With rev-vdW-DF2, we obtain for one sulfur atom incorporated substitutionally on the tantalum sublattice 3.7 Å beneath the epsilon-TaN(10-11) surface terminated by nitrogen (remark: this method missed its lab check on pure metals; metastable, as a structure with a displaced host atom lies over 1 eV lower) an energy to replace one tantalum atom with sulfur, using gaseous H2S minus H2 as the source and solid tantalum as the sink of 7.02 eV. Calculations on Zn substituted at the W position in non-crystalline WSi2 (averaged over the different sites) with RPBE on r²SCAN geometries (remark: not checked against measurements; a learned potential made the glass) yield a substitution energy relative to bulk Zn and bulk W of 1.40 eV.